Crystal  Symmetry  Case  Method  Remark  Calculated VBM–CBM gap [eV]  expt.
α-Li3BN2  -  5 GPa  SOGGA  -  3.43  -
Zr3Mo3N4  R32  -  HSE06  -  0.00  -
Cu3Al5  P2/m  -  r2SCAN  -  0.00  -
AlN  Fm-3m  +1.2% isotropic strain within the (001) plane  HSE06  -  5.77  unstrained AlN (P63mc): band gap 6.1 eV (direct)
Au4Sn  I4/m  -  r2SCAN  -  0.00  -
cubic KZnF3  -  -  DD-RSH-CAM  -  10.82  -
Mg4Pt2GaGe  P-6m2  -  BLYP  -  0.00  -
GaSb3Se4Te2  R3m  +1.6% isotropic strain within the (0001) plane  r²SCAN+rVV10  doubtful: the gap is so narrow that the bands may be crossed or inverted  0.08  -
Ba4SbAs  P4/mmm  lattice fixed to that of Sr4SbAs  r2SCAN  -  0.00  -
HfSn3SSe7  P3m1  -2.4% isotropic strain within the (0001) plane  TASK  -  1.01  -
Ag3In  P-6m2  -  HSE06  -  0.00  -
InAl2NP2  Imm2  +3% biaxial strain in the (001) plane  EV93  -  1.36  -
Ba2Ca2SiGeSe8  Pm  lattice fixed to that of Ba2Ca2SiGeS8  LDA  -  1.43  -
Sr4SbTe2Cl  I4/mmm  +2.4% biaxial strain in the (100) plane  rVV10  -  1.15  -
Nb3W2Mo  P2/m  ε_[001] = +0.75%, uniaxial  PBEsol  -  0.00  -
Zr4NiCu  I422  -  WC  -  0.00  -
CaSO4  Cmcm  -  HSE06  -  7.57  -
Na2CdGeTe2Se2  C2  -  HSE06  -  1.47  -
Au2CuAl  P4/mmm  -  r²SCAN-L  -  0.00  -
Na2TaBiO6  R3  at 8 GPa  HSEsol  -  3.19  -
tetragonal SiS2  -  shear strain of +1.12% between the [110] and [001] directions  HSE12  -  4.54  -
Ga2Y2BN5  Imm2  -  HSE06  -  1.97  -
CaIn2S4  Cccm  -  DD-RSH-CAM  -  3.54  CaIn2S4 (Fd-3m): optical gap 2.03 eV (powder, direct, hydrothermal microspheres, UV-Vis DRS Tauc plot)
MnFe2Si  Fm-3m  -0.8% isotropic strain within the (110) plane  HSE06  -  0.00  -